According to HSE, C on O's site next to Si on Hf's site in HfZrO4 (Pc) (polar orthorhombic phase, Hf and Zr in alternate (001) planes, charge +1, spin 1/2, on the O site with 2 Hf and 1 Zr at a mean 2.11 Å, about C1 symmetry, nucleus: Zr with 7 O at 2.02 to 2.87 Å and 1 C at 2.45 Å, 2.45 Å from the atom with the most spin) has an atomic spin population (Voronoi partitioning) of -0.010 electrons, a site-projected net spin of s character (PAW sphere) of -0.003 electrons, a site-projected net spin of p character (PAW sphere) of -0.001 electrons and a N_d↑ − N_d↓ in the atom's PAW sphere of -0.007 electrons.
According to r2SCAN on HSE06 geometries, the Zr-O pair (Zr_Hf–O_i) in monoclinic HfO2 (P21/c, no. 14) (charge +1, spin 1/2, about C1 symmetry, nucleus: Hf with 8 O at 2.06 to 2.58 Å, 2.58 Å from the atom with the most spin) (remark: this charge is never the stable one) has an atomic spin population (Voronoi partitioning) of -0.004 electrons.
At the HSE level, a Co dopant on a Si site (Co_Si) in zincblende Si0.5Ge0.5 (an ordered alloy, charge -2, spin 3/2, about Td symmetry, nucleus: Si with 4 Ge at 2.39 to 2.41 Å, 3.92 Å from the atom with the most spin, mean of 12 alike) shows an atomic spin population (Voronoi partitioning) of 0.016 electrons, a site-projected net spin of s character (PAW sphere) of 0.002 electrons, a site-projected net spin of p character (PAW sphere) of 0.003 electrons and a N_d↑ − N_d↓ in the atom's PAW sphere of 0.001 electrons.
At the r2SCAN on HSE06 geometries level, the Ge-S pair (Ge_Si–S_Si) in Si (charge +1, spin 1/2, about C3v symmetry, nucleus: Si with 4 Si at 2.35 to 2.36 Å, 5.76 Å from the atom with the most spin, mean of 3 alike) shows an atomic spin population (Voronoi partitioning) of 0.017 electrons.